DFT results

With DFT (r2SCAN), we obtain for an O atom (neighbours Ga at 1.86 Å (which has 3 O), Ga at 1.86 Å (4 O), In at 2.33 Å (5 O), Zn at 2.45 Å (5 O); 2.56 Å from the defect) at an O vacancy (charge +1; the missing O was bonded to 2 In and 1 Ga; nearest metals In at 1.7 Å, Ga at 1.9 Å, In at 2.3 Å, Ga at 3.7 Å and Ga at 3.7 Å) in amorphous InGaZnO<sub>4</sub> (remark: a learned potential made the glass; this form is never the stable one in HSE06) an integrated s spin density within the atom's PAW sphere of 0.006 electrons and an atomic p spin population (PAW sphere) of 0.045 electrons.